Computed values

When Be (beryllium) in No. 164 is calculated with r2SCAN, the density is 1.90 g/cm3, the E_compound − E_competing phases is 46 meV per atom, the atomisation energy per atom is 3.75 eV atom⁻¹ and the Fermi-level density of states is 0.04 per eV per atom. Measurements on Be (30-layer polytype, P63/mmc) find a density of 1.85 g/cm³ (polycrystal, O-30H grade, slight BeO content). Measurements on Be (hcp, P63/mmc) find a cohesive energy of 322 kJ/mol (heat of atomization). When Ac1 Al1 Si1 in No. 109 is calculated with r2SCAN, the density is 6.21 g/cm3, the E_compound − E_competing phases is -35 meV per atom, the atomisation energy per atom is 4.57 eV atom⁻¹ and the Fermi-level density of states is 0.20 per eV per atom. We ran r2SCAN on B4 Ta1 U1 in No. 191 and found that its density is 12.66 g/cm3, its E_compound − E_competing phases is -99 meV per atom, its atomisation energy per atom is 7.14 eV atom⁻¹ and its Fermi-level density of states is 0.36 per eV per atom. We ran r2SCAN+rVV10 on KNaTiO3 in Cmcm and found that its density is 3.08 g/cm3, its E_compound − E_competing phases is 6 meV per atom and its atomisation energy per atom is 5.30 eV atom⁻¹. We ran r2SCAN on Cs2 Na1 O4 P1 in No. 11 and found that its density is 4.41 g/cm3, its E_compound − E_competing phases is -27 meV per atom and its atomisation energy per atom is 4.53 eV atom⁻¹. We ran r2SCAN on Ba2 Cu11 Mg4 in No. 164 and found that its density is 5.08 g/cm3, its atomisation energy per atom is 3.24 eV atom⁻¹ and its Fermi-level density of states is 0.533 per eV per atom. We ran r2SCAN on V₂C (vanadium hemicarbide) in No. 164 and found that its density is 5.86 g/cm3, its E_compound − E_competing phases is 12 meV per atom, its atomisation energy per atom is 6.21 eV atom⁻¹ and its Fermi-level density of states is 0.35 per eV per atom. As measured, V2C (P-3m1) has a density of 5.75 g/cm³ (Mo2C type, x-ray). We ran r2SCAN on Au2 Ba1 H1 in No. 44 and found that its density is 9.97 g/cm3, its E_compound − E_competing phases is -12 meV per atom, its atomisation energy per atom is 3.43 eV atom⁻¹ and its Fermi-level density of states is 0.20 per eV per atom.